First-principles data

When dissociation of adsorbed SiCl3I into SiCl3* and I* on Si-terminated NbSi2(10-12) is calculated with harmonic transition-state theory on optB88-vdW//rev-vdW-DF2 (remark: the same calculation in rev-vdW-DF2 missed its lab check on barriers), the decadic logarithm of the forward rate coefficient in s⁻¹ at 200 °C is 10.2, the decadic logarithm of the forward rate coefficient in s⁻¹ at 300 °C is 10.6, the decadic logarithm of the forward rate coefficient in s⁻¹ at 400 °C is 10.9, the log10 of the reverse reaction rate per site in s⁻¹ at unit coverages and 300 °C is -1.1 and the log10 of the probability of reaction per surface impingement from the gas at 300 °C is -0.9.

When the reaction C4H10O3P* + H* → C4H10 + HO3P* at a full inhibitor layer of butylphosphonic acid (bound by BuPO3H2 + OH* → PC4H10O3* + H2O; 3.3 per nm²) on a-HfO2 with a surface OH coverage of 6.7 per nm² (in-plane cell area 1.19 nm²) is calculated with transition-state theory on rev-vdW-DF2//r²SCAN+rVV10 (remark: r2SCAN+rVV10 missed its lab check on layers' densities and losses; one patch of a glass that a learned potential made; other bonds change too; with estimated vibrations), the log10 of the forward rate coefficient in s⁻¹ at 250 °C is -17.3.

We ran r²SCAN+rVV10 on anatase-phase TiO2 with 1 Ti replaced by Be and 2 O replaced by F in a cell of 8 formula units (lowest-energy configuration found, zero stress) (remark: this method missed its lab check; these methods wrongly put other TiO2 phases below rutile) and found that its total-energy difference (this phase minus rutile) is 38.1 meV per formula unit.

We ran ωB97M-V//ωB97X-D3(BJ) on gaseous Ti(NH2) (name: amidotitanium) and found that its Ti 4s weight in the excess-electron MO of the relaxed anion is 76 %, its Ti 3d weight in the excess-electron MO of the relaxed anion is 4 %, its portion of the geometry-optimised anion's extra-electron orbital falling outside the shells occupied in the free atoms is 18 % and its RMS radius of the excess-electron orbital in the relaxed anion is 2.8 Å.

We ran LAK on r²SCAN geometries on a Ga atom (bonded to 4 O; 2.80 Å from the defect) at interstitial H (charge +1; as a hydroxyl; nearest metals In at 2.6 Å, In at 2.6 Å, In at 2.7 Å, Ga at 2.8 Å and Ga at 2.8 Å) in amorphous InGaZnO4 of low density (5.53 g/cm³) (remark: such values missed their lab check; a learned potential made the glass; includes a lasting rearrangement of the glass) and found that its ⁷¹Ga quadrupolar coupling constant C_Q is -14.9 MHz.

When bond scission in SiIN(CH3)2* to give N(CH3)2* and SiI* on ZrSi2(021) with Si termination (axis convention c < a < b) is calculated with RPBE//rev-vdW-DF2, the reaction barrier measured from the adsorbed reactant is 0.54 eV.

When an O vacancy near the interface of amorphous HfO2 on amorphous InGa3Zn2O8 (2.6 Å into the amorphous InGa3Zn2O8 from interface 2, total charge +2, reaction: H in the O vacancy + H on a nearby anion → the vacancy + H2) is calculated with HISS + transition-state theory with a kT/h prefactor (remark: one path at one site in one model; not checked against measurements), the log10(k_rev/s⁻¹) with zero-point energy correction at 125 °C is 10.1 and the log10(k_rev/s⁻¹) with zero-point energy correction at 400 °C is 11.5.

We ran ωB97M-V//ωB97X-D3(BJ) on the gas-phase ion-pair formation e⁻ + GaMe2(hfac) → GaMe(hfac)⁺ + CH3⁻ + e⁻ (hfac: hexafluoroacetylacetonato) (remark: not checked against measurements) and found that its thermodynamic threshold energy at 0 K is 9.64 eV.

We ran ωB97M-V//ωB97X-D3(BJ) on loss of H⁺ from gas-phase PbH3⁺ leaving neutral PbH2 (remark: not checked against measurements) and found that its dissociation energy at 0 K is 7.41 eV.

We ran rev-vdW-DF2 on Si-terminated CoSi2(111) with an adlayer of CO (slab cell with a surface area of 1.12 nm²) and found that its work function of the adsorbate-covered surface at 8.1 per nm² is 5.68 eV, its Bader net charge per adsorbed species (mean) at 8.1/nm² is -0.40 e, its work function of the adsorbate-covered surface at 9.9 per nm² is 5.83 eV, its Bader net charge per adsorbed species (mean) at 9.9/nm² is -0.47 e, its work function of the adsorbate-covered surface at 11.7 per nm² is 5.75 eV and its Bader net charge per adsorbed species (mean) at 11.7/nm² is -0.50 e.

When SiO adsorbed on Si-terminated MnP-type RhSi(011) (axes b < a < c) is calculated with optB88-vdW//rev-vdW-DF2 (remark: the same calculation in rev-vdW-DF2 missed its lab check on binding energies), the G_ads (harmonic), 10 Pa, 200 °C is -1.68 eV, the G_ads (harmonic), 10 Pa, 300 °C is -1.43 eV and the G_ads (harmonic), 10 Pa, 400 °C is -1.18 eV.

When the reaction Ti(N(CH3)2)2(HCl)(NH)* → Ti(N(CH3)2)2(NH)* + HCl* on N/Ti-terminated TiN(100) is calculated with harmonic transition-state theory on rev-vdW-DF2 (remark: this method missed its lab check on barriers; only an estimate, as no saddle converged; a reactant or product has no intact minimum; further bonds break past the saddle), the decadic logarithm of the forward rate coefficient in s⁻¹ at 200 °C is 11.5, the decadic logarithm of the forward rate coefficient in s⁻¹ at 300 °C is 12.0 and the decadic logarithm of the forward rate coefficient in s⁻¹ at 400 °C is 12.3.

We ran transition-state theory on optB88-vdW//r²SCAN+rVV10 on the reaction [C4H3N]H* + HfCp(NMe2)3 → [C4H3N]Hf(C5H5)(NMe2)2* + HNMe2 (HfCp(NMe2)3 = (cyclopentadienyl)tris(dimethylamido)hafnium) at a full inhibitor layer of pyrrole (bound by pyrrole → C4H4N* + ½ H2; 4.7 per nm²), less one molecule per cell, on bare W(110) (1.48 nm² cell, gas at 10 Pa) (remark: not checked against measurements; from a constrained structure, not a true saddle; with estimated vibrations) and found that its Arrhenius activation energy of the surface reaction starting from the adsorbed state at 250 °C is 0.67 eV, its log10 of the rate constant from the adsorbed state in s⁻¹ at 250 °C is 1.7, its log10 of the rate constant of the reverse reaction in s⁻¹ at 250 °C is 10.6 and its log10 of the reactive sticking coefficient at 250 °C is -5.7.

We ran PBEsol + Boltzmann transport with a constant mean free path on Zr2PdSb3 in P-4m2 (DFT-r2SCAN optimised crystal structure) (remark: the same calculation in r2SCAN missed its lab check; a component's sign depends on the scattering that is assumed; so anisotropic that a polycrystal's value can lie far from the mean) and found that its low-field ordinary Hall constant at 295 K for a field applied along the a direction (positive if hole-like) is 5.21 ×10⁻¹⁰ m³/C, its 295 K low-field ordinary Hall coefficient (B along c, electrons negative, holes positive) is 0.207 ×10⁻¹⁰ m³/C and its orientation-averaged normal Hall coefficient at 295 K (low field, negative for n-type conduction) is 3.54 ×10⁻¹⁰ m³/C.

We ran ωB97X-D3(BJ) on gaseous InMe2(CF3)⁺ (doublet, cation of: dimethyl(trifluoromethyl)indium) and found that its vibrational zero-point energy is 2.326 eV.

We ran DFT (PBEsol) on the polar Pca2₁ phase of ZrO2 with 3.12 cat.% Ga and 3.12 cat.% Nb (at zero stress, one Zr30GaNbO64 SQS realization, spatially uniform switching, roles of polar and spacer layers exchanged) (remark: not checked against measurements; another path to the same state is lower) and found that its barrier height for polarization switching is 86.7 meV per formula unit.

When one impact of a neutral 25 eV Ar atom on bare Si(100) p(2x2) slab with tilted dimers (0° off normal, aimed 0.1 Å from the uppermost Si, initial line of flight 0.10 Å from top Si and 1.82 Å from Si at depth 1.4 Å, T_sub = 0 K, depth w.r.t. the uppermost host atom (+ below, − above)) is calculated with r²SCAN molecular dynamics (remark: one trajectory, not a mean), the E_kin,slab(t = 425.1 fs) is 5.84 eV.

When B on Zn's site in zinc-blende ZnSe in F-43m (charge +1, no free-carrier scattering, 1e20 defects/cm³, 300 K, relaxation-time approximation) is calculated with r²SCAN + T-matrix and Boltzmann transport (remark: this method missed its lab check on dopants that give free carriers; the defect's scattering is probably a little low), the phonon frequency at 50% thermal conductivity accumulation is 1.3 THz and the phonon mean free path ℓ at which the normalised accumulated κ is 50% is 140 nm.

We ran r²SCAN+rVV10 on a C atom (bonded to H and 2 C, and to Ni of the surface; one of 2 alike) of intact adsorbed MgCp2 on bare (010) surface of NiSi (space group Pnma, b < a and b < c) (adsorption density 0.89 nm⁻²) (remark: the thin slab distorts; the surface is metastable, as it has a lower form; partly dissociated, with a bond stretched by over 18%; at best metastable, as a reacted form is lower) and found that its C-H bond distance is 1.08 Å, its shortest C-C bond distance is 1.39 Å, its length of the longest carbon–carbon bond is 1.44 Å, its C–Ni bond length to the surface is 2.34 Å and its height above the topmost non-hydrogen atom of the adsorbate-free surface is 2.6 Å.

When the elementary step CH3C(CH3)N* → CH3C(CH2)N* + H* on the N-terminated (10-11) surface of ε-phase TaN is calculated with optB88-vdW//rev-vdW-DF2 (remark: not checked against measurements), the reaction energy relative to isolated adsorbed species, without coadsorbate interactions is -1.04 eV.

We ran PBEsol ΔSCF on r²SCAN+rVV10 geometries on a surface Al atom (bonded to 6 Ni and 4 Al, and to Cl of the adsorbate; 0.1 Å above the adsorbate-free surface's top heavy atom; one of 2 alike) beside reacted SiCl4 (split into Cl3Si (on Al and Ni) and Cl (on Al and Ni)) on clean NiAl(110) surface (adsorption density 1.08 nm⁻²) (remark: its lab check passed, but had no case like this; its calibration, in a metal, may not carry over; other products may be lower) and found that its Al 2p3/2 core-level binding energy relative to EF (calibrated against one experimental peak) is 72.85 eV.

When the hydroxylated bixbyite In2O3(111) surface bearing 3.4 bridging OH/nm², after 3.4 OH/nm² were substituted by Cl (1.78 nm² slab cell) is calculated with rev-vdW-DF2//r²SCAN+rVV10, the vacuum level offset between the modified and unmodified surfaces (modified minus unmodified), referenced to the bulk-like region of the slab is 1.64 eV.

When the reaction acetone → acetone* (bound by its C and its O) on a-Al2O3 with a surface OH coverage of 7.2 per nm² (1.11 nm² supercell, gas pressure 10 Pa) is calculated with transition-state theory on HSE06-D3(BJ)//r²SCAN+rVV10 (remark: r2SCAN+rVV10 missed its lab check on sticking probabilities; a lower path may exist; includes a surface proton's move; one patch of a glass that a learned potential made; the product can fall back, so it assumes a further step that takes 1 s; the slab has a lower form), the log10(r_net / s⁻¹) per site at 150 °C, competing reactions neglected is -7.2, the log10(r_net / s⁻¹) per site at 250 °C, competing reactions neglected is -8.8, the log10(r_net / s⁻¹) per site at 350 °C, competing reactions neglected is -9.9 and the log10(r_net / s⁻¹) per site at 450 °C, competing reactions neglected is -10.6.

We ran CCSD(T)//ωB97X-D3(BJ) on the dissociation of gaseous BF(NH3) into BF and NH3 (remark: not checked against measurements) and found that its bond dissociation energy D_0 is 0.03 eV.